First-principles data

Calculations on ordered Cs0.75Rb0.25SnSb in Cm, no. 8 with B1WC yield a calculated Eg of 0.64 eV. With TASK, we obtain for HfFe2Al in Fm-3m, no. 225 a DOS near EF (about ±0.4 eV) of 0.851 states/eV per atom, a spin polarisation of the electronic states near the Fermi level of -47.30 % and a maximum site-projected spin moment of 2.476 μ_B. With DFT (PBEsol), we obtain for ZrNbC in P-3m1, no. 164 (m/n superlattice, m = 4, n = 4) a formation energy from the elements of -0.58 eV per atom. Calculations on Cr2P in Fm-3m with DFT (PBEsol) yield a unit-cell edge length a of 5.385 Å, a mass per unit volume of 5.741 g/cm^3, an avg. NN distance rNN of 2.332 Å and an average distance between P and its 8 nearest neighbours of 2.332 Å. With rSCAN, we obtain for Hf2CuPd in P4mm, no. 99 (m/n superlattice, m = 1, n = 1) an atomic volume of 17.3 Å³/atom. With DFT (r2SCAN), we obtain for Co2NiCuIn4 in Pmm2 a DOS near EF (about ±0.4 eV) of 0.430 states/eV per atom, a spin polarisation of the electronic states near the Fermi level of -28.11 % and a maximum site-projected spin moment of 1.149 μ_B. Calculations on DyCo2BC in I4mm, no. 107 with DFT (r2SCAN) yield a formation energy from the elements of -0.37 eV per atom. With EAM (force field), we obtain for AgAuCu4 in Amm2, no. 38 (m/n superlattice, m = 1, n = 1) a G_VRH of 20.10 GPa, a Hill-averaged Young's modulus of 57.06 GPa, a largest normal-mode wavenumber at the simulation cell's Brillouin-zone center of 210.3 1/cm, a polycrystalline Poisson's ratio ν (Hill average) of 0.419, a longitudinal wave velocity of the polycrystalline aggregate of 3.595 km/s and a polycrystalline shear wave velocity of 1.341 km/s. Calculations on VPd2Pt2 in P4/m, no. 83 (m/n superlattice, m = 1, n = 1) with MS2 (remark: doubtful: it includes the strain energy of another functional's geometry) yield a formation energy from the elements of -0.33 eV per atom. Calculations on a 2D sheet of SrH2S2 (180°-twisted bilayer, H-on-H stacking) with r2SCAN+rVV10 yield an electron affinity (EA) of 1.36 eV. With DFT (PBEsol), we obtain for Au2NiRhO4 in R-3m, no. 166 (m/n superlattice, m = 1, n = 1) (remark: doubtful: two programs disagree under PBEsol) a maximum site-projected spin moment of 0.691 μ_B. With DFT (r2SCAN), we obtain for Zn2GaAl in C2/m a DOS near EF (about ±0.4 eV) of 0.289 states/eV per atom. With DFT (PBEsol), we obtain for Cr2Ru3Rh3Zn4 in Pmmm (1 + 1 superlattice) an atomic volume of 13.0 Å³/atom. Calculations on Fe2Co4ZnSi in P4/nmm, no. 129 (m/n superlattice, m = 2, n = 2) with DFT-LDA yield a magnetization M of 1.21 μ_B/atom. Calculations on MgZnC3 in P2/c, no. 13 (m/n superlattice, m = 2, n = 2) with vdW-DF2 yield a formation energy from the elements of 0.10 eV per atom. Calculations on LaFe2Sn2 in I4/mmm with BEEF-vdW yield a magnetization M of 1.03 μ_B/atom. With PET-OMat-S (machine-learned potential), we obtain for RhNi3 in I4/mmm, no. 139 a G_VRH of 91.08 GPa, a Hill-averaged Young's modulus of 237.2 GPa, a C11 of 270.3 GPa, a C12 of 164.6 GPa, a C13 of 162.6 GPa and a C33 of 278.1 GPa. Calculations on ordered Ba0.5Sr0.5CdSb2 in P4mm, no. 99 (m/n superlattice, m = 1, n = 1) with PBEsol+D3(BJ) yield a calculated Eg of 0.00 eV. With PET-OMat-S (machine-learned potential), we obtain for SrZnIn2Pb in I4mm an atomic volume of 28.7 Å³/atom. Calculations on InBiV2O8 in I-4, no. 82 (m/n superlattice, m = 1, n = 1) with LDA+U yield an effective mass of electrons of 1.34 mₑ. With DFT (PBEsol), we obtain for Mg2Sn2SbPAs2 in P1 (1 + 1 superlattice) a directionally averaged hole effective mass (harmonic mean) of 0.122 mₑ. With DFT (PBEsol), we obtain for hcp nickel in P6_3/mmc, no. 194 a unit-cell edge length a of 2.448 Å, a lattice parameter c of 4.015 Å, a mass per unit volume of 9.358 g/cm^3, an avg. NN distance rNN of 2.448 Å and an average distance between Ni and its 12 nearest neighbours of 2.451 Å. When it is measured, a = 2.5, c = 4.09 Å (hexagonal, condensed from nickel vapour). When Ni (Fm-3m) is measured, the density is 8.9 g/cm³ (fibre). With DFT (PBEsol), we obtain for BaCdSb2 in P4/nmm an atomic volume of 30.7 Å³/atom. With r2SCAN-L, we obtain for Y5C in R-3m a calculated Eg of 0.00 eV. Calculations on cubic calcium metagermanate perovskite with SCAN (remark: doubtful) yield a directionally averaged hole effective mass (harmonic mean) of 0.933 mₑ. Calculations on Mn2CoNiSi2 in P21/c (2 + 2 superlattice) with DFT (PBEsol) yield an average distance between Co and its 4 nearest neighbours of 2.237 Å and an average distance between Ni and its 4 nearest neighbours of 2.247 Å. With HLE17, we obtain for ZnGa2Se4 in P-42m (remark: doubtful) a directionally averaged hole effective mass (harmonic mean) of 0.496 mₑ. Calculations on CaC2-type barium dioxide with hybrid DFT (HSE06) yield a unit-cell edge length a of 3.805 Å, a lattice parameter c of 6.857 Å, a mass per unit volume of 5.665 g/cm^3, an avg. NN distance rNN of 1.877 Å and an average distance between Ba and its 10 nearest neighbours of 2.770 Å. As measured, BaO2 (I4/mmm) has a = 3.806, c = 6.841 Å (C11) and a density of 5.43 g/cm³ (tetragonal). With DFT (r2SCAN), we obtain for Sr6SeTeS4 in C2, no. 5 an atomic volume of 29.8 Å³/atom. Calculations on TaMoRh2 in P4/mmm (1 + 1 superlattice) with DFT (PBEsol) yield an atomic volume of 14.8 Å³/atom. Calculations on Ge2BiAsSe2 in Cm (1 + 1 superlattice) with r2SCAN+D3(BJ) yield a mass per unit volume of 6.044 g/cm^3, an avg. NN distance rNN of 2.468 Å, a unit-cell edge length a of 11.49 Å, a cell length b of 4.039 Å, a lattice parameter c of 6.954 Å and an angle β between the conventional lattice vectors a and c of 91.55 °. Calculations on Zn2HfSnO6 in R3, no. 146 (m/n superlattice, m = 2, n = 2) with DFT (PBEsol) (remark: doubtful: two programs disagree under PBEsol) yield a directionally averaged hole effective mass (harmonic mean) of 2.589 mₑ.